{"formula": "h-BN (monolayer, free-standing), defect: Be_B", "xc": "r2SCAN+rVV10", "most stable charge with Fermi level in mid gap [e]": -1}
{"formula": "freestanding 2H-phase WS2 monolayer with two neighboring S vacancies in the same S plane", "xc": "HSE06 hybrid DFT", "most stable charge with Fermi level in mid gap [e]": 0.00, "highest stable charge [e]": 0.00, "lowest stable charge [e]": -1}
{"formula": "(CO)_S in free-standing monolayer 2H-MoS2", "xc": "rev-vdW-DF2", "most stable charge with Fermi level in mid gap [e]": 0.00}
{"formula": "a vacancy of Se beside a vacancy of Se in the same plane in free-standing monolayer GeSe (puckered)", "xc": "dielectric-dependent range-separated hybrid r2SCAN", "remark": "a charge is only barely stable", "most stable charge with Fermi level in mid gap [e]": 0.00, "highest stable charge [e]": 2, "lowest stable charge [e]": -2}
{"formula": "an adatom of Ni on free-standing monolayer GaSe", "xc": "dielectric-dependent range-separated hybrid r2SCAN", "most stable charge with Fermi level in mid gap [e]": 0.00, "highest stable charge [e]": 1, "lowest stable charge [e]": -1}
{"formula": "Si-site W in free-standing WSi2N4 single layer", "xc": "HSE06 hybrid DFT", "most stable charge with Fermi level in mid gap [e]": 0.00, "highest stable charge [e]": 1, "lowest stable charge [e]": -1}
{"formula": "S adatom defect on a suspended 1T-PtS2 monolayer", "xc": "rev-vdW-DF2", "most stable charge with Fermi level in mid gap [e]": 0.00}
{"formula": "Sb adatom defect on a suspended 1T-HfS2 monolayer", "xc": "r2SCAN+rVV10", "remark": "a further charge may be stable", "most stable charge with Fermi level in mid gap [e]": 1}
{"formula": "freestanding 2H-phase WSe2 monolayer with two neighboring Se vacancies in the same Se plane", "xc": "rev-vdW-DF2", "most stable charge with Fermi level in mid gap [e]": 0.00}
{"formula": "free-standing monolayer 2H-MoTe2 with N replacing Te next to a vacancy of Te in the opposite Te plane", "xc": "r2SCAN+rVV10", "most stable charge with Fermi level in mid gap [e]": 0.00}
{"formula": "Ti adatom defect on a suspended 1T-ZrS2 monolayer", "xc": "r2SCAN+rVV10", "remark": "a further charge may be stable", "most stable charge with Fermi level in mid gap [e]": 1}
{"formula": "single-atom W adsorbate on the Se face of unsupported Janus 2H WSSe monolayer", "xc": "rev-vdW-DF2", "most stable charge with Fermi level in mid gap [e]": 0.00}
{"formula": "(CO)_Se substitutional defect in an isolated InSe monolayer", "xc": "r2SCAN+rVV10", "most stable charge with Fermi level in mid gap [e]": 0.00}
{"formula": "O on an outer site of S in free-standing monolayer TiS3", "xc": "dielectric-dependent range-separated hybrid r2SCAN", "most stable charge with Fermi level in mid gap [e]": 0.00, "only stable charge [e]": 0.00}
{"formula": "Al adatom defect on a suspended 1T-PtSe2 monolayer", "xc": "r2SCAN+rVV10", "most stable charge with Fermi level in mid gap [e]": 0.00}
{"formula": "isolated K adatom on an unsupported GaS monolayer", "xc": "dielectric-dependent range-separated hybrid r2SCAN", "most stable charge with Fermi level in mid gap [e]": 1, "highest stable charge [e]": 1, "lowest stable charge [e]": -1}
{"formula": "free-standing 1T-HfSe2 ML with OH in place of one Se atom", "xc": "HSE06 hybrid DFT", "most stable charge with Fermi level in mid gap [e]": 1, "highest stable charge [e]": 1, "lowest stable charge [e]": -1}
{"formula": "an adatom of C on free-standing monolayer 2H-MoSe2", "xc": "dielectric-dependent range-separated hybrid r2SCAN", "remark": "a further charge may be stable", "most stable charge with Fermi level in mid gap [e]": 0.00, "highest stable charge [e]": 2, "lowest stable charge [e]": 0.00}
{"formula": "Y adatom defect on a suspended 1T-SnS2 monolayer", "xc": "r2SCAN+rVV10", "remark": "a further charge may be stable", "most stable charge with Fermi level in mid gap [e]": 1}
{"formula": "isolated Ti adatom on an unsupported SnO monolayer", "xc": "HSE06 hybrid DFT", "remark": "a further charge may be stable", "most stable charge with Fermi level in mid gap [e]": 1, "highest stable charge [e]": 2, "lowest stable charge [e]": 0.00}
{"formula": "a vacancy of As beside a vacancy of As in free-standing monolayer arsenene (buckled honeycomb)", "xc": "HSE06 hybrid DFT", "most stable charge with Fermi level in mid gap [e]": 0.00, "highest stable charge [e]": 0.00, "lowest stable charge [e]": -1}